DFT results

prereaction complex for MoO2Br2(g) + Si(OCH3)(OSiH3)3(g) → MoO2(CH3O)Br(g) + SiBr(OSiH3)3(g), singlet; second reactant: a molecular model of a methoxy group; surface modeled: silica / ωB97X-D3(BJ) / Mo-Br distance (bond that the reaction breaks) 2.50 Å / Mo-Br Mayer bond order (bond that the reaction breaks) 0.95 / Si-O distance (bond that the reaction breaks) 1.65 Å / Si-O Mayer bond order (bond that the reaction breaks) 0.99 / Mo-O distance (bond that the reaction forms) 2.34 Å / Mo-O Mayer bond order (bond that the reaction forms) 0.20
amorphous In-Ga-Zn-O (In:Ga:Zn = 2:1:2), O atom (bonded to 1 In, 1 Ga and 2 Zn at 1.85 to 2.20 Å), non-defective cell, melt-quench realization 4 / HSE06 on r2SCAN geometries (remark: such values missed their lab check; a learned potential made the glass) / quadrupole coupling C_Q of ¹⁷O -2.45 MHz
SiO2(101) surface in the α-cristobalite phase with a silanol number of 4.9 OH/nm² (single silanols), etch step (*O)3Si(NH2) + HF(g) → (*O)2SiF(NH2) + *OH (HF breaking the Si-O back bond), 1.63 nm² surface cell / transition-state theory on r2SCAN+rVV10 (remark: this method missed its lab check on barriers; a higher saddle may lie on the way) / log10 of the rate of crossing the barrier in s⁻¹ (from the gas at 1 Torr, per free site, 250 °C) -3.8 / log10 of the rate of crossing the barrier in s⁻¹ (from the gas at 1 Torr, per free site, 600 °C) -1.4 / log10 of the rate constant of crossing the barrier in s⁻¹ (from the adsorbed state, 25 °C) -12.0 / log10 of the rate constant of crossing the barrier in s⁻¹ (from the adsorbed state, 250 °C) -1.4 / log10 of the rate constant of crossing the barrier in s⁻¹ (from the adsorbed state, 600 °C) 4.2
C–Sn pair (neutral atoms, isolated), lowest-energy state found, with respect to the isolated atoms / scalar-relativistic ωB97M-V (remark: not checked against measurements) / interaction energy (1 Å apart) 49.11 eV / interaction energy (1.1 Å apart) 30.71 eV / interaction energy (1.2 Å apart) 18.69 eV / interaction energy (1.3 Å apart) 10.72 eV / interaction energy (1.4 Å apart) 5.500 eV / interaction energy (1.5 Å apart) 2.164 eV
bare Cu(111), reaction H2 → H* + H* (dissociative adsorption), 0.88 nm² cell / RPBE//r2SCAN+rVV10 (remark: r2SCAN+rVV10 missed its lab check on barriers) / activation barrier (from the adsorbed state) 0.76 eV / transition-state energy (relative to the separated reactants) 0.79 eV / reverse barrier 0.59 eV / overall barrier (largest rise from any state to a later one) 0.79 eV
fluorine at the Σ5 (310)[001] symmetric tilt grain boundary in bcc molybdenum, most stable site, solute coverage of 1 atom per 0.78 nm² / r²SCAN / shortest F-Mo distance from the solute 2.14 Å / Bader charge of the F solute -0.82 e / Voronoi volume of the F solute 12.5 Å³
Ru (P63/mmc), free-standing (0001) slab, 0.64 nm thick,, thickness: 3 atomic layers, top-side adsorbate: ordered N at 7.9 atoms/nm², temperature: 300 K, transport direction: [11-20] / RPBE on rescaled r2SCAN geometries (remark: not checked against measurements) / ballistic conductance per width (Fermi level shifted by -0.2 eV) 10.5 G₀/nm / ballistic conductance per width (Fermi level shifted by -0.1 eV) 11.4 G₀/nm / ballistic conductance per width (Fermi level shifted by +0.1 eV) 11.3 G₀/nm / ballistic conductance per width (Fermi level shifted by +0.2 eV) 11.0 G₀/nm
HBr adsorbed on hydroxylated α-Al2O3(0001) with 15.3 × 10¹⁴ bridging OH per cm², coverage 0.73 × 10¹⁴ cm⁻², molecular state / RPA+rSE@PBEsol//r2SCAN+rVV10 (remark: not checked against measurements; at best metastable, as a reacted form is lower in r2SCAN+rVV10) / adsorption energy (negative if bound) -0.28 eV
amorphous InGaZnO4 of low density (5.24 g/cm³), O atom (bonded to 2 In, 1 Ga and 1 Zn at 1.91 to 2.16 Å), defect-free, quenched sample 6 / r²SCAN (remark: such values missed their lab check; a learned potential made the glass) / quadrupole coupling C_Q of ¹⁷O -2.09 MHz / field-gradient asymmetry η 0.31
PtAl (P213), 0.2 at.% excess Al / r2SCAN + transition-state theory with r2SCAN vibrations (remark: this method missed its lab check on diffusion in compounds; a lower path may exist) / Arrhenius activation energy at 300 °C of the net-transport (not tracer) diffusivity of whole formula units 2.75 eV / log10 of the net-transport (not tracer) diffusivity of whole formula units in cm²/s at 100 °C -41.9 / log10 of the net-transport (not tracer) diffusivity of whole formula units in cm²/s at 300 °C -28.9 / log10 of the net-transport (not tracer) diffusivity of whole formula units in cm²/s at 400 °C -25.3 / prefactor of the net-transport (not tracer) diffusivity of whole formula units 2e-05 cm²/s / activation volume of the net-transport (not tracer) diffusivity of whole formula units 0.98 atomic volumes
diamond-structure Si (Fd-3m) in which Bi replaces 1.56% of the atoms (N_Bi = 7.7×10²⁰ cm⁻³), periodically repeated neutral dopants, lattice constants fixed at the undoped r2SCAN values, no SOC / HSE06 on r2SCAN geometries (remark: not checked against measurements) / Fermi level above the conduction band edge 0.226 eV
•Si≡O_3 centre near the Si(001)/SiO2 interface (model 2), 2.6 Å into the amorphous SiO2 from interface 1, total charge 0, reaction: Si• + HF → Si-F + H / LC-ωPBE (remark: one path at one site in one model; the released atom ends up bonded, not free; may include a change elsewhere in the stack; not checked against measurements) / energy of the transition state relative to the neutral dangling bond alone and HF in the gas 1.10 eV / reaction energy from separated reactants to separated products -1.11 eV
clean CoSi2(111) surface with Si–Co–Si trilayer termination, C atom (bonded to 2 H, C and S) of intact adsorbed EtSH, adsorbate coverage of 0.91 per nm² / r2SCAN on r2SCAN+rVV10 geometries / Bader charge of C (ground state) -0.14 e / Bader charge of C (with the core hole, counting its charge) -1.08 e / adsorbate's gain of Bader electrons with the core hole (which overstates the charge transfer) 0.57
RuTi (Pm-3m), W diffusing by the vacancy mechanism, replacing ruthenium, with a ruthenium-site vacancy as its partner / optB86b-vdW on r2SCAN geometries (remark: not checked against measurements; an upper bound; activation energies built on it missed their lab check) / migration barrier (in all three dimensions) 4.14 eV / top of the highest hop in which the guest moves (above the lowest guest-vacancy pair) 3.69 eV
gaseous Ir(C5H7O3)3 (C5H7O3 has SMILES COC(=O)C=C(C)[O-]), from the crystal with space group P-1, 2 formula units per primitive cell, hypothetical packing copied from the Al analogue / rev-vdW-DF2 / dipole moment 2.48 D / mean Ir-O bond length 2.025 Å
trimethyl(pyrrolidino)silane adsorbed on bare Cu2O(111), coverage 0.81 × 10¹⁴ cm⁻², molecular state / RPBE-D3//r2SCAN+rVV10 (remark: not checked against measurements) / adsorption energy (negative if bound) -1.75 eV
5-cation-layer unsupported (110) slab of polar Pmn2_1 HfO2, 3.4 × 5.1 × 3.8 Å cell setting, +1.5% equibiaxial strain, adsorbate-free / r2SCAN+rVV10 (remark: not checked against measurements) / spacing between cation layers 1 and 2 (counted from the surface, mean of both faces) 2.769 Å / spacing between cation layers 2 and 3 (counted from the surface, mean of both faces) 2.795 Å
cubic diamond (C), substitutional Nb dopant, charge-state-specific ground-state geometry / HSE06 / change in formation energy at a hydrostatic volume change of -1.5% (charge -1, Fermi level at the valence band top) 684 meV / change in formation energy at a hydrostatic volume change of +1.5% (charge -1, Fermi level at the valence band top) -670 meV / change in formation energy at -2% biaxial strain in the (001) plane in the most favourable orientation (charge -1, Fermi level at the valence band top) 1452 meV / change in formation energy at +2% biaxial strain in the (001) plane in the most favourable orientation (charge -1, Fermi level at the valence band top) -1827 meV / change in formation energy at -1% strain under uniaxial stress along [110] in the most favourable orientation (charge -1, Fermi level at the valence band top) 335 meV / change in formation energy at +1% strain under uniaxial stress along [110] in the most favourable orientation (charge -1, Fermi level at the valence band top) -459 meV
elementary step CH3CHCH2* + * → CH2CHCH2* + H* on Rh(111) / harmonic transition-state theory on r2SCAN+rVV10//rev-vdW-DF2 (remark: the same calculation in rev-vdW-DF2 missed its lab check on barriers; the slab's lower magnetic state isn't used) / log10 of the forward rate constant in s⁻¹ (200 °C) 10.1 / log10 of the forward rate constant in s⁻¹ (300 °C) 10.5 / log10 of the forward rate constant in s⁻¹ (400 °C) 10.8 / log10 of the backward rate constant in s⁻¹ (300 °C, per site at unit coverages) 5.8 / log10 of the reaction probability per collision from the gas (300 °C) 0.0
Si4O5N2 on (001) silicon, Si atom (bonded to 2 O at 1.64 to 1.65 Å and 2 Si at 2.37 to 2.41 Å; 2.9 Å from the defect's centre; 0.6 Å into the Si from the interface) at interstitial H (charge +1; 1.7 Å into the amorphous Si4O5N2 from the interface) in a stack / HSE06 (remark: one small model of the interface) / intrinsic-atomic-orbital (IAO) charge of Si (ground state) 1.03 e
Gd-doped monoclinic Hf0.5Zr0.5O2 (P21/c) with Gd on 6.25% of cation sites and charge-compensating vacancies on 1.56% of O sites, lattice-matched to the polar phase's (001) plane under 0% biaxial strain, own minimum-energy orientation, cation disorder from a single Hf15Zr15Gd2O63 SQS / r2SCAN+rVV10 / volume per cation site 34.93 Å³ / mean in-plane stress (positive if tensile) -1.2 GPa
Ta(NH)F4* isomerization to Ta(HF)NF3* on ε-TaN(10-11) (N termination) / r2SCAN+rVV10//rev-vdW-DF2 (remark: the same calculation in rev-vdW-DF2 missed its lab check) / activation barrier from the adsorbed reactant 1.82 eV
surface decomposition of NH3* to NH2* + H* on the Si termination of TiSi2(111) in the C54 phase / harmonic transition-state theory on RPBE//rev-vdW-DF2 / log10 of the forward rate constant in s⁻¹ (200 °C) 3.2 / log10 of the forward rate constant in s⁻¹ (300 °C) 4.8 / log10 of the forward rate constant in s⁻¹ (400 °C) 5.9 / log10 of the backward rate constant in s⁻¹ (300 °C, per site at unit coverages) 2.3 / log10 of the reaction probability per collision from the gas (300 °C) -9.8
5-atom W cluster on TiN(111), with a full layer of O in the places of the next N, and H on one O in three, lowest total energy among the structures sampled, no cluster-surface reaction / r2SCAN+rVV10 (remark: this method missed its lab check; rests on an intact structure that is metastable against reacting with the surface; an idealized termination) / binding energy per atom against isolated adatoms (positive if bound) 2.31 eV / energy to detach one atom as an isolated adatom 4.08 eV / energy per atom relative to the bulk metal 3.52 eV / binding energy per atom against free atoms (positive if bound) 4.83 eV / energy to split into adsorbed clusters of 3 and 2 atoms 5.75 eV